Simulation summary

When Ti7VC4 in R3m is calculated with TM, the E_form is -0.69 eV/atom. We ran DFT (PBEsol) on the hafnium zirconium carbide Hf2ZrC in C2/m, monoclinic and found that its density of states N(E) averaged over approximately E_F ± 0.4 eV is 0.829 states/eV per atom, its Γ-point frequency of the computational cell's topmost phonon branch is 605.0 cm-1 and its mixing energy relative to Zr3C and Hf3C in the Immm structure is 8.374 meV/atom.